Simulation summary

SevenNet-l3i5 (machine-learned potential) run on tetragonal Cs₂FeCl₄ in I4/mmm finished: enthalpy of formation = -1.47 eV/atom
MACE-MPA-0 (machine-learned potential) run on Mg2In2O5 in P63/mmc (remark: without LO-TO splitting) finished: highest optical phonon frequency at Γ = 645 cm⁻¹
PBE+D3(BJ) run on hexagonal VTaSe₄ in P6̄m2, -3% biaxial strain in the (0001) plane, other dimensions held finished: DOS within ~0.2 eV of E_F = 0.641 states/eV per atom, spin polarisation in the vicinity of the Fermi level = -12.96 %, maximum local spin moment = 0.831 Bohr magnetons, strain energy per atom = 24.73 meV/atom, direction-averaged in-plane stress σ_ip (positive for tension) = -6.671 GPa
HSE06@PBE run on monoclinic In₂B₂AlP₅ in Cm (remark: doubtful: the step to a band edge, which was taken from another method's bands, may not hold here) finished: calculated VBM–CBM gap = 0.95 eV
DFT-LDA run on monoclinic In₃Al₃PAs₅ in Cm finished: directional harmonic mean hole mass ⟨1/m_h*⟩⁻¹ = 0.116 m0
MACE-MPA-0 (machine-learned potential) run on HfTiSe4 in P-4m2 finished: average volume per atom = 22.8 Å3/atom
GGA-PBE run on tetragonal Ba₂ZrSnO₆ in P4/mmm (remark: without LO-TO splitting) finished: highest optical phonon frequency at Γ = 711 cm⁻¹
MACE-MPA-0 (machine-learned potential) run on monoclinic Pb₂ZnSSe₂ in Cm finished: lowest optical phonon frequency at Γ (imaginary shown as negative) = 33.41 cm⁻¹
GGA-PBEsol run on monoclinic Mg₅CdO₆ in Cm finished: enthalpy of formation = -2.39 eV/atom
r²SCAN run on Zr₂AlC MAX phase in P6₃/mmc, -1% biaxial strain in the (0001) plane finished: average volume per atom = 17.1 Å3/atom
r²SCAN run on monoclinic Na₂Cu₄S₃ in C2/m, -1.2% biaxial strain in the (010) plane finished: calculated minimum direct energy gap = 0.211 eV
r2SCAN+D3(BJ) run on rhombohedral LiBiNF in R3m finished: average electron effective mass = 0.66 m0
GGA-PBE run on monoclinic Hf₅C₂N₃ in C2/m, -3% biaxial strain in the (001) plane finished: DOS within ~0.2 eV of E_F = 0.227 states/eV per atom, direction-averaged in-plane stress σ_ip (positive for tension) = -19.48 GPa
GGA-PBE run on orthorhombic Ti₂N₂O in Cmc2₁, +3.6% shear strain between [100] and [001] finished: strain energy per atom = 1.597 meV/atom, shear stress τ = 0.843 GPa
HSE run on monoclinic ordered Mg₀.₃₇₅Cd₀.₁₂₅Zn₀.₅O in Pm finished: calculated VBM–CBM gap = 2.82 eV
r2SCAN+D3(BJ) run on rhombohedral MoSTe in R3m, -0.8% biaxial strain in the (0001) plane (remark: without LO-TO splitting) finished: highest optical phonon frequency at Γ = 421 cm⁻¹